Simulation summary

amorphous In-Ga-Zn oxide (In:Ga:Zn = 10:1:1), O atom (neighbours Ga at 1.85 Å (which has 4 O), Zn at 2.07 Å (5 O), In at 2.12 Å (4 O); 3.01 Å from the defect) at an O vacancy (charge 0; the missing O was bonded to 3 In and 1 Ga; nearest metals Ga at 1.7 Å, In at 1.9 Å, In at 2.4 Å, In at 2.9 Å and In at 3.5 Å)
functional: r2SCAN with half a core hole
remark: such values missed their lab check; a learned potential made the glass
shift of the onset of the O K-edge absorption (relative to the same atom without the defect): -0.55 eV
shift of the centroid of the O K-edge absorption (relative to the same atom without the defect): -0.02 eV

gaseous Si(CH2SiMe3)F3, name: trifluoro(trimethylsilylmethyl)silane
functional: CCSD(T)//ωB97X-D3(BJ)
remark: not checked against measurements
vertical ionization energy: 10.92 eV
adiabatic ionization energy: 9.72 eV

InN(0001) with H background coverage around the reaction site, reaction NH3(g) + Cl* → NH2* + HCl(g) (exchange with a surface group; the molecule's H atom bonds to the surface group's Cl atom, and the rest of the molecule stays on the surface) at a surface In atom, 0.75 ML H coverage, H on an adjacent In, 1.30 nm² surface cell
functional: RPBE//r2SCAN+rVV10
remark: not checked against measurements
adsorption energy before reaction (negative if bound): -1.14 eV
reaction energy (from the separated reactants to the separated products): 0.88 eV

cubic Al1 Pd1 (space group P213), native Al interstitial (Al_i)
functional: RPBE
remark: not checked against measurements; its lowest form is Al on Pd's site plus Pd interstitial
binding energy (positive if they attract) (Al on Pd's site and Pd interstitial): 1.13 eV

bare β-Si3N4(0001), C atom (in C10H29N5Ta; bonded to 3 H and N; C-N 1.46 Å; one of 7 alike) of reacted Ta(NMe2)5 (split into C8H23N4Ta (on N and Si), H (on N) and C2H6N (on Si)), coverage 0.67 per nm²
functional: HSE06 ΔSCF on r2SCAN+rVV10 geometries
remark: not checked against measurements; the surface is metastable, as it has a lower form; other products may be lower
core-level C 1s binding-energy shift (relative to C bonded to 3 H and N in gaseous Ta(NMe2)5): 0.86 eV

prereaction adduct in the vapor-phase silylation GaF3 + SiHCl3 → Ga(SiCl3)F2 + HF, spin singlet
functional: PW6B95-D3(BJ)//ωB97X-D3(BJ)
remark: not checked against measurements
enthalpy at 298 K relative to the separated reactants: -44.7 kJ/mol

a-InGaO (In:Ga = 1:5), Ga atom (bonded to 5 O at 1.92 to 1.96 Å), pristine, quenched model 7
functional: LAK on r2SCAN geometries
remark: such values missed their lab check; a learned potential made the glass
quadrupole coupling C_Q of ⁷¹Ga: 18.8 MHz

an N vacancy near the interface of Si3N4 on the polar faces of Al0.25Ga0.75N, 0.8 Å into the Al0.25Ga0.75N from interface 2, the N face, (000-1), of Al0.25Ga0.75N against Si3N4, total charge +1, reaction: the N vacancy + H2 → 2 H on its cations
functional: hybrid DFT (HSE06)
remark: one path at one site in one model; the H2 is bound to the site; a doubtful saddle; no saddle lies above both ends; more than one step, with one saddle converged; the path dips below its end; not checked against measurements
reverse barrier: 1.29 eV

a-GaZnO (Ga:Zn = 1:2), Zn atom (bonded to 4 O; 2.47 Å from the defect) at interstitial H (charge -1; as H on metal; nearest metals Zn at 1.6 Å, Zn at 1.7 Å, Zn at 2.3 Å, Zn at 2.5 Å and Ga at 2.9 Å)
functional: LAK on r2SCAN geometries
remark: such values missed their lab check; a learned potential made the glass; usually not the lowest form at this charge
quadrupole coupling C_Q of ⁶⁷Zn: -14.9 MHz

cubic diamond (C), defect pair of substitutional O and substitutional Sn (O_C–Sn_C), defect charge -1, C1 point symmetry
functional: RPBE at r2SCAN's lattice
bond length O-C (at the defect): 1.302 Å

reaction 1/2 [Cu(Me-amd)]2(g) + Zn(C2H5)2(g) → Cu(s) + Zn(Me-amd)(C2H5)(g) + 1/2 C2H4(g) + 1/2 C2H6(g), Me-amd: N,N'-dimethylacetamidinate
functional: optB88-vdW//rev-vdW-DF2
remark: this method missed its lab check, putting depositions too far uphill
electronic reaction energy: -0.77 eV
reaction free energy with each gas at 1 bar (200 °C): -1.26 eV
reaction free energy with each gas at 1 bar (300 °C): -1.36 eV
reaction free energy with each gas at 1 bar (400 °C): -1.45 eV

zircon-type HfSiO4, defect pair of Al replacing Si and Al replacing Si (Al_Si–Al_Si), minimum-energy configuration at every charge state
functional: DD-r2SCAN
remark: not checked against measurements
lowest principal value of the elastic dipole (positive if it expands the crystal) (charge 0): 5.9 eV
middle principal value of the elastic dipole (positive if it expands the crystal) (charge 0): 12.0 eV
highest principal value of the elastic dipole (positive if it expands the crystal) (charge 0): 25.1 eV